DFT results

compound & system & theory & remark & result \\
\hline
Si(111) with one H on each top Si atom & etch step (*Si)2SiBr2 + Br(g) → (*Si)SiBr3 + *Si• (Br• breaking the Si-Si back bond; once the site has reacted with 1 HBr), 1.15 nm² supercell & HSE06-D3(BJ)//r²SCAN+rVV10 & not checked against measurements; without the halogen atom's spin-orbit coupling & adsorption energy before reaction (negative if bound) -0.44 eV \\
OH-terminated α-cristobalite SiO2(101) with 4.9 OH nm⁻² as single silanols & reaction O-Si(OEt)3* + H → O-Si(OEt)2(OCHMe)* + H2 (hydrogen abstraction by a radical; following O-H* + Si(OEt)4 → O-Si(OEt)3* + EtOH; the grafted Si is bonded to one O of the surface), cell area 1.63 nm² & HSE06-D3(BJ)//r²SCAN+rVV10 & not checked against measurements; no other adsorption site was searched & reactant adsorption energy (negative if bound) 0.03 eV \\
clean GaN(10-10) surface & etch step COF2(g) → COF (on 1 Ga and 1 N) + F (on 1 Ga) (COF2 breaking its C-F bond), cell area 0.99 nm² & RPBE//r²SCAN+rVV10 & not checked against measurements; the path starts from an adduct & reactant adsorption energy (negative if bound) -1.11 eV \\
Si(001)-(2×1):H surface, apart from the reacting sites & reaction SiHCl3(g) → SiCl3* + H* (dissociative adsorption; SiCl3 goes to the Si atom and H to the Ge atom) at the two atoms of one dimer (bare Si and bare Ge), 2.36 nm² supercell & ωB97M-V//r²SCAN+rVV10 & not checked against measurements & adsorption energy before reaction (negative if bound) -0.53 eV; reaction energy relative to the separated reactants -2.35 eV \\
β-phase Si3N4 (0001) surface functionalized with OH at 6.0 groups/nm² and NH at 6.0 groups/nm² & etch step (*N)2(*NH)SiF + HF(g) → (*N)(*NH)SiF2 + *NH (HF breaking the Si-N back bond (to *N)), cell area 1.50 nm² & HSE06-D3(BJ)//r²SCAN+rVV10 with a CCSD(T) cluster correction & not checked against measurements; the surface is metastable, as it has a lower form & reactant adsorption energy (negative if bound) -0.44 eV; reaction energy from separated reactants to product 0.27 eV \\
H-covered Ge(111) & reaction Ge2H6(g) + H* → GeH3* + GeH4(g) (exchange with a surface group; the molecule's Ge atom gives one of its own H atoms to the leaving group, and takes the surface's) at a surface Ge atom, 1.25 nm² cell & ωB97M-V//r²SCAN+rVV10 with a CCSD(T) cluster correction & not checked against measurements & adsorption energy before reaction (negative if bound) -0.29 eV; reaction energy from separated reactants to separated products -0.35 eV; reaction energy to the adsorbed product state, referenced to the separated reactants, before desorption -0.52 eV; ΔE_des of the gaseous product 0.18 eV \\
amorphous InGaZnO4 with 6.9 OH per nm² & etch step *In + *OH + HBr(g) → *In-Br + H2O(g) (HBr turning OH into H2O, with its Br going to In), 1.16 nm² cell & ωB97M-V//r²SCAN+rVV10 & not checked against measurements; one patch of a glass that a learned potential made; the surface is metastable, as it has a lower form & adsorption energy before reaction (negative if bound) -0.36 eV; reaction energy from the separated reactants to the separated products -1.28 eV; reaction energy to the adsorbed products, referenced to the separated reactants, excluding desorption -1.64 eV; energy change on desorption of the gaseous product 0.35 eV \\
H-covered 4H-SiC(0001) with one adatom bound to each topmost Si & etch step (*C)3SiH + CH3(g) → (*C)3Si• + CH4(g) (CH3• taking H), cell area 0.98 nm² & HSE06-D3(BJ)//r²SCAN+rVV10 with a ωB97M-V cluster correction & not checked against measurements; on the hexagonally stacked one of this polytype's two terraces & reactant adsorption energy (negative if bound) -0.11 eV; reaction energy from separated reactants to separated products -0.63 eV; E(adsorbed products) − E(separated reactants) -0.73 eV; E_des of the gaseous product 0.10 eV \\